{"formula": "BaW₄O₁₂", "sg": "Im-3m", "case": "Mo_{W} center, 1-in-8 replacement", "xc": "r²SCAN+SOC", "electronic density of states near the Fermi level (within about 0.4 eV) [states/eV per atom]": 0.172}
{"formula": "rhombohedral LaAlO3", "sg": "R-3c", "case": "W substituting for Al, 1 in 8", "xc": "r²SCAN", "lattice constant a [Å]": 5.434, "lattice parameter c [Å]": 13.19, "mean dopant–neighbour distance over the 6 closest atoms [Å]": 2.053, "change in average atomic volume [%]": 3.060}
{"formula": "SrFeRhAs2", "sg": "I-4m2", "case": "(100) surface, 4.0 Å film", "xc": "PET-OMat-S (machine-learned potential)", "surface formation energy [J m⁻²]": 0.86}
{"formula": "hexagonal LaBr₃", "case": "neutral Va_{Br} center, supercell of 24 atoms, under bromine-rich conditions", "xc": "r²SCAN", "ΔEf [eV]": 3.70}
{"formula": "LaCuPdSb2", "sg": "P4/nmm", "xc": "PBEsol", "electronic density of states near the Fermi level (within about 0.4 eV) [states/eV per atom]": 0.414}
{"formula": "Zr3CP", "sg": "Cmcm", "case": "(100) surface, 3.4 Å film", "xc": "vdW-DF3-opt2", "remark": "doubtful: it includes the strain energy of another functional's geometry", "surface formation energy [J m⁻²]": 2.27}
{"formula": "Co₃BSn", "sg": "Pm-3m", "xc": "PBEsol", "electronic density of states near the Fermi level (within about 0.4 eV) [states/eV per atom]": 0.794}
{"formula": "MnAt₂", "sg": "C2/m", "case": "neutral Va_{At} center, simulation box of 36 atoms", "xc": "r²SCAN+rVV10", "average outward breathing displacement of the defect's nearest neighbours [Å]": 0.312, "maximum displacement of a host atom from its unrelaxed position [Å]": 0.328}